Calculated properties

[r2SCANh] zincblende Si0.5Ge0.5, shear strain of +1.2% between the [001] and [110] directions: calculated smallest direct gap = 2.679 eV, energy relative to the unstrained cell = 0.747 meV/atom, shear stress = 0.944 GPa
[r2SCAN+D3(BJ)] HfZrGe2O8 [I-4m2, no. 119], (100) biaxial strain, ε = -0.8%: calculated smallest direct gap = 5.217 eV